Crystal & Symmetry & System & Theory & Remark & Formation energy [eV] \\
\hline
HfZrN2 & I41/amd & neutral Zr vacancy, 32-atom cell, from the pure elements & PBE & - & 2.37 \\
MnSe & No. 164 & neutral Se vacancy, 36-atom cell, Se-rich & PBEsol & - & 3.14 \\
In$_{3}$Ga$_{2}$AlP$_{6}$ & No. 156 & neutral Ga self-interstitial, 36-atom cell, from the pure elements & SevenNet-l3i5 (machine-learned potential) & - & 2.34 \\
SnSi5Ge6 & P3m1 & neutral Ge vacancy (site 2 of 6), 48-atom cell, from the pure elements & r²SCAN+rVV10 & doubtful: it includes the strain energy of another functional's geometry & 1.41 \\
GeSSe & No. 5 & neutral Ge-on-S antisite defect, 36-atom cell, from the pure elements & PBEsol & - & 1.32 \\
3C-SiC & No. 216 & neutral Si vacancy, 54-atom cell, C-rich & PBEsol & - & 7.20 \\
Sc2In3Al3N8 & Cmm2 & neutral Al vacancy (site 2 of 2), 32-atom cell, from the pure elements & PBE & - & 8.79 \\
β-Si3N4 & P63/m & neutral Si vacancy, 28-atom cell, N-rich & LDA & doubtful: it includes the strain energy of another functional's geometry & 8.60 \\
Ti2NbTaSi4 & Pmmm & neutral Si-on-Nb antisite, 32-atom cell, from the pure elements & PET-OMat-S (machine-learned potential) & - & 1.15 \\
ferroelectric LiTaO3 & R3c & neutral Li-on-Ta antisite, 40-atom cell, from the pure elements & LDA & doubtful: it includes the strain energy of another functional's geometry & 14.03 \\
WGeSi & I4mm & neutral Ge-on-Si antisite, under -1% of biaxial strain in the (001) plane, 27-atom cell, from the pure elements & PET-MAD-S 1.6 (machine-learned potential) & - & 0.65 \\
cubic BaTiO$_{3}$ & - & neutral Ti vacancy, 35-atom cell, from the pure elements & MACE-MPA-0 (machine-learned potential) & - & 12.93 \\
RuNiGe$_{4}$ & No. 166 & neutral Ge-on-Ni antisite defect, 24-atom cell, from the pure elements & PBEsol & - & 1.47 \\
Ga$_{2}$Al$_{2}$PSb$_{3}$ & No. 115 & neutral H in an interstitial position, 32-atom cell, from the pure elements & PBEsol & - & 1.20 \\
W4Se7Te & P3m1 & neutral W vacancy (site 2 of 4), 36-atom cell, from the pure elements & PBEsol & doubtful: it includes the strain energy of another functional's geometry & 4.87 \\
Ga$_{4}$P$_{2}$SbAs & No. 82 & neutral As vacancy, 40-atom cell, from the pure elements & r2SCAN & - & 3.82 \\
GeSi$_{2}$C$_{2}$Sn & No. 8 & neutral C vacancy (next to 3 Si and 1 Sn), 36-atom cell, from the pure elements & PBEsol & - & 0.92 \\
HfTaSe$_{4}$ & No. 164 & neutral Hf-on-Ta antisite defect, 24-atom cell, from the pure elements & r²SCAN+D3(BJ) & doubtful & -1.94 \\
Y$_{2}$TaNbO$_{8}$ & No. 5 & neutral O vacancy (site 4 of 4), 24-atom cell, from the pure elements & MACE-MPA-0 (machine-learned potential) & - & 5.85 \\
2H delafossite CuGaO$_{2}$ & - & neutral Li in an interstitial position, 32-atom cell, from the pure elements & PET-MAD-S 1.6 (machine-learned potential) & - & 0.11 \\
MgSiN$_{2}$ & No. 156 & neutral Si vacancy, 36-atom cell, from the pure elements & PBEsol & - & 7.46 \\
Si2CGe & R3m & neutral Si-on-Ge antisite (site 1 of 2), 32-atom cell, from the pure elements & PBEsol+D3 & doubtful: it includes the strain energy of another functional's geometry & -0.29 \\
D022 VNi$_{3}$ & No. 139 & neutral Ni-on-vanadium antisite defect, 36-atom cell, Ni-rich & PBE & - & 0.17 \\
Al$_{2}$AsP & No. 115 & neutral Al-on-As antisite defect, 32-atom cell, from the pure elements & LAK & doubtful: it includes the strain energy of another functional's geometry & 4.15 \\